Computed values

Calculations on the reaction GeH4(g) → GeH3* + H* (dissociative adsorption) at the two atoms of one dimer (bare Si and bare Si) on clean silicon (001) 2×1 surface under an equibiaxial in-plane strain of +1.5% (2.44 nm² cell) with transition-state theory on HSE06-D3(BJ)//r2SCAN+rVV10 (remark: r2SCAN+rVV10 missed its lab check on barriers) yield a log10 of the gas-surface reaction rate in s⁻¹ per free site at a reactant gas pressure of 1 Torr and 400 °C of 4.1, a log10 of the gas-surface reaction rate in s⁻¹ per free site at a reactant gas pressure of 1 Torr and 600 °C of 3.9, a log10 of the gas-surface reaction rate in s⁻¹ per free site at a reactant gas pressure of 1 Torr and 800 °C of 3.8, a log10 of the gas-surface reaction rate in s⁻¹ per free site at a reactant gas pressure of 1 Torr and 1000 °C of 3.7, a log k (base 10, s⁻¹) referenced to the adsorbed state, T = 400 °C of 9.7 and a log k (base 10, s⁻¹) referenced to the adsorbed state, T = 600 °C of 10.3.
With HISS, we obtain for oxygen vacancy with incorporated hydrogen near the interface between amorphous Al2O3 and the amorphous InGaZnO4 beneath it (0.2 Å into the amorphous InGaZnO4 from interface 1) (remark: one site in one model; a lower structure may be missing; the passivant doesn't stay bonded at the defect; its depth differs with its charge; not checked against measurements) an energy required to remove the H atom to a free neutral atom at fixed defect charge +2 of 1.35 eV, a hydrogen binding energy (positive when bound, relative to the free atom) for EF at the top of the valence band of amorphous InGaZnO4 of 6.02 eV and a H binding energy with EF at midgap of a-InGaZnO4 (free-atom reference, positive = bound) of 4.25 eV.
Calculations on polar orthorhombic (Pca21) ZrO2 with Al on 6.25% of the cation sites, compensating vacancies on 1.56% of the O sites and uncompensated vacancies on 3.12% of the O sites (stress-free, one quasi-random Zr30Al2O61 cell, lowest unconstrained path found for polarization reversal in 32 formula units) with HSE06 on r2SCAN+rVV10 geometries (remark: not checked against measurements; the saddle is unconfirmed; a path that begins at a vacancy wasn't tried) yield a ΔEsw (switching barrier) of 92.9 meV per formula unit.
With DFT-PBEsol, we obtain for a single Ru adatom on Ir(100) (remark: the same calculation in r2SCAN+rVV10 missed its lab check on metal adatoms) an adatom adsorption energy, E_ads = E(slab+atom) − E(slab) − E(atom) of -6.823 eV.
With r2SCAN+rVV10, we obtain for a single Si adatom on the Al(111) surface (remark: not checked against measurements) an adatom adsorption energy, E_ads = E(slab+atom) − E(slab) − E(atom) of -4.110 eV.
With PBE0-D3(BJ)/SMD//B3LYP-D4, we obtain for the aqueous cleavage of the Si-Si bond of SiH3-SiH3 (a cluster model of silicon) by H3PO4 (3 further explicit waters, etchant at 1 mol/L, direct path with no adduct) (remark: this method missed its lab check) a ΔG of the reactant complex vs. separated reactants (25 °C) of 31.6 kJ mol⁻¹, a ΔG‡ relative to separated reactants (Si-O forming, Si-Si breaking, 2 H transfers, 25 °C) of 129.9 kJ mol⁻¹ and a ΔG of the product complex vs. separated reactants (25 °C) of -34.5 kJ mol⁻¹.
Calculations on the gas-phase dissociative ionization e⁻ + SiMe3(acac) → SiMe2(acac) + CH3⁺ + 2 e⁻ (acac: acetylacetonato) with B2GP-PLYP-D3(BJ)//ωB97X-D3(BJ) (remark: not checked against measurements) yield a reaction threshold energy from thermochemistry at 0 K of 11.60 eV.
With rev-vdW-DF2, we obtain for Ru(C2H5)(CO)2 adsorbed on Ru(10-11) (remark: this method missed its lab check; some starts fell apart, so it may be short-lived) an E_f (vs. Ru(s), CH4(g), H2O(g), H2(g)) of 2.82 eV.
With r2SCAN+rVV10//rev-vdW-DF2, we obtain for the surface reaction NH3(ads) + Cl(ads) → NH2(ads) + HCl(ads) on Si-terminated hexagonal MoSi2(10-11) (remark: not checked against measurements) an energy change of the surface reaction, each species adsorbed on its own of 0.90 eV.
With r2SCAN + harmonic transition-state theory, we obtain for an O vacancy near the interface of amorphous HfO2 on amorphous In2O3 (1.6 Å into the amorphous In2O3 from interface 2, total charge +1, reaction: H in the O vacancy → the vacancy + H on a nearby anion) (remark: one path at one site in one model; may include a change elsewhere in the stack; only H's modes are counted; no tunnelling; not checked against measurements) a kH/kD for the forward reaction at 125 °C of 1.6 and a kH/kD for the forward reaction at 400 °C of 1.5.
Calculations on BF2(OH) → BF2 + OH (gas phase) with PBE0-D3(BJ)//ωB97X-D3(BJ) (remark: not checked against measurements) yield a BDE at 0 K of 6.27 eV.
Calculations on polar orthorhombic (Pca21) Hf0.5Zr0.5O2 with Be on 3.12% of the cation sites and compensating vacancies on 1.56% of the O sites ((111) film at -2% biaxial strain, one quasi-random Zr16Hf15BeO63 cell) with r2SCAN+rVV10 yield a crystal volume per cation-sublattice site of 32.79 Å^3, an average anion off-centering along the polar direction, relative to the fluorite sites of 0.262 angstrom and an average in-plane stress (positive = tensile, negative = compressive) of -6.6 GPa.
Calculations on rutile-type TiO2 with 1 substitutional Sc on the Ti sublattice and 1 interstitial Li per 8-formula-unit cell (lowest arrangement found, stress-free, space group P-1, the ideal rutile cell's axes a ≤ b, single domain at 0 K and fixed strain) with DFT (LDA) (remark: the same calculation in r2SCAN+rVV10 missed its lab check; functionals disagree on whether it's polar; undoped rutile TiO2 comes out much too soft) yield a static relative permittivity εr (lowest principal value) of 107, an intermediate principal static dielectric constant of 119 and a max. principal static k-value of 303.
Calculations on Lu6Ni2Sn (space group Immm) (r2SCAN structure, axes a < b < c) with HSE06 + Boltzmann transport with a constant mean free path (remark: the same calculation in r2SCAN missed its lab check) yield an initial slope dρ_H/dB of the ordinary Hall resistivity for B ∥ a at 295 K (negative if electron-like) of -27.9 ×10⁻¹⁰ m³/C, an ordinary Hall coefficient R0 at 295 K in a weak field parallel to b (negative for electron-like carriers) of 5.01 ×10⁻¹⁰ m³/C, an ordinary weak-field Hall coefficient at 295 K with the field along the c axis (negative for electron-like carriers) of -8.99 ×10⁻¹⁰ m³/C and a directionally averaged low-field Hall coefficient R0 at T = 295 K of -10.6 ×10⁻¹⁰ m³/C.
Calculations on O2 as a molecular interstitial in an amorphous Ga2O3 matrix (at a site beside a void where it rests at charge 0 as a triplet O2 molecule, with O bonded to no metal, and O bonded to no metal, Fermi level at the conduction band minimum, against O2 gas) with DFT-r2SCAN (remark: a learned potential made the glass; not checked against measurements, and a related check on crystals missed; without dispersion; one site in one model) yield an E^f (q = 0) of 0.72 eV and an E^f (q = -2) of -1.08 eV.
Calculations on a Si dangling bond (backed by two Si and one Ge, a model of the Pb1 centre) near the interface of SiO2 on Si0.75Ge0.25(001) strained to Si (1.0 Å into the Si0.75Ge0.25 from interface 1, total charge 0, reaction: Si• + HCl → Si-Cl + H) with r2SCAN+rVV10 + transition-state theory with a kT/h prefactor (remark: one path at one site in one model; a route with other bond changes is lower; not checked against measurements) yield a lg(kf/s⁻¹), ZPE-corrected, at 125 °C of -5.0, a lg(kf/s⁻¹), ZPE-corrected, at 400 °C of 2.6, a log10(k_rev/s⁻¹) with zero-point energy correction at 125 °C of 9.1 and a log10(k_rev/s⁻¹) with zero-point energy correction at 400 °C of 10.9.